Computed values

## Ge32Te18S50 glass (at.%)
r2SCAN+rVV10 results
remark: a learned potential made the glass
density: 3.529 g cm⁻³
elastic modulus: 18.6 GPa
mean coordination number: 2.64
average bond distance: 2.337 angstrom
energy of formation from the elements: -0.202 eV/atom

## La2O3–BaO glass (90.5 mol% La2O3, 9.5 mol% BaO)
r2SCAN+rVV10 results
remark: a learned potential made the glass
density: 6.114 g cm⁻³
elastic modulus: 71.5 GPa
average cation CN: 6.09
average bond distance: 2.453 angstrom
energy of formation from the elements: -3.60 eV/atom

## glassy Co83Y17 (at.%)
DFT-r2SCAN results
remark: a learned potential made the glass
density: 7.600 g cm⁻³
mean coordination number: 12.2
average bond distance: 2.682 angstrom
energy of formation from the elements: 0.0302 eV/atom

## glassy Co62Fe15B13P10 (at.%)
DFT-r2SCAN results
remark: a learned potential made the glass
density: 7.920 g cm⁻³
mean coordination number: 12.0
average bond distance: 2.441 angstrom
energy of formation from the elements: -0.0531 eV/atom

## amorphous Si51B37P12 oxide
r2SCAN+rVV10 results
remark: a learned potential made the glass
density: 2.179 g cm⁻³
elastic modulus: 47.5 GPa
average cation CN: 3.69
average bond distance: 1.530 angstrom
energy of formation from the elements: -2.73 eV/atom

## Ge47Te17Se36 glass (at.%)
r2SCAN+rVV10 results
remark: a learned potential made the glass
density: 5.013 g cm⁻³
elastic modulus: 27.7 GPa
mean coordination number: 2.93
average bond distance: 2.573 angstrom
energy of formation from the elements: -0.0710 eV/atom

## amorphous Ta65Al35 oxide
r2SCAN+rVV10 results
remark: a learned potential made the glass
density: 6.472 g cm⁻³
elastic modulus: 97.6 GPa
average cation CN: 5.17
average bond distance: 1.903 angstrom
energy of formation from the elements: -3.07 eV/atom

## Ge20Te32Se48 glass (at.%)
r2SCAN+rVV10 results
remark: a learned potential made the glass
density: 4.721 g cm⁻³
elastic modulus: 15.7 GPa
mean coordination number: 2.45
average bond distance: 2.499 angstrom
energy of formation from the elements: -0.0721 eV/atom

## glassy Co69Fe10B21 (at.%)
DFT-r2SCAN results
remark: a learned potential made the glass
density: 8.224 g cm⁻³
mean coordination number: 12.2
average bond distance: 2.404 angstrom
energy of formation from the elements: 0.0180 eV/atom

## In20Si14Se66 glass (at.%)
r2SCAN+rVV10 results
remark: a learned potential made the glass
density: 4.433 g cm⁻³
elastic modulus: 19.2 GPa
mean coordination number: 3.08
average bond distance: 2.525 angstrom
energy of formation from the elements: -0.440 eV/atom

## a-Zn₂₃.₅Si₁₂.₃Ge₅.₃O₅₈.₈
r2SCAN+rVV10 results
remark: a learned potential made the glass
density: 4.228 g cm⁻³
elastic modulus: 81.0 GPa
average cation CN: 4.20
average bond distance: 1.856 angstrom
energy of formation from the elements: -2.11 eV/atom

## amorphous Zr50B20Mo15W15
DFT-r2SCAN results
remark: a learned potential made the glass
density: 8.463 g cm⁻³
mean coordination number: 11.8
average bond distance: 2.923 angstrom
energy of formation from the elements: -0.0300 eV/atom

## (La2O3)0.37(HfO2)0.519(Ta2O5)0.111 glass
r2SCAN+rVV10 results
remark: a learned potential made the glass
density: 7.651 g cm⁻³
elastic modulus: 104 GPa
average cation CN: 6.63
average bond distance: 2.299 angstrom
energy of formation from the elements: -3.67 eV/atom

## (ZnO)0.762(WO3)0.18(Al2O3)0.058 glass
r2SCAN+rVV10 results
remark: a learned potential made the glass
density: 5.841 g cm⁻³
elastic modulus: 84.0 GPa
average cation CN: 4.49
average bond distance: 1.944 angstrom
energy of formation from the elements: -1.95 eV/atom

## (Ga2O3)0.351(SiO2)0.378(GeO2)0.27 glass
r2SCAN+rVV10 results
remark: a learned potential made the glass
density: 4.024 g cm⁻³
elastic modulus: 80.1 GPa
average cation CN: 4.35
average bond distance: 1.802 angstrom
energy of formation from the elements: -2.19 eV/atom

## Ge26S74 glass (at.%)
a learned potential results
density: 2.269 g cm⁻³
atomic number density: 32.07 atoms/nm³
mean coordination number: 2.529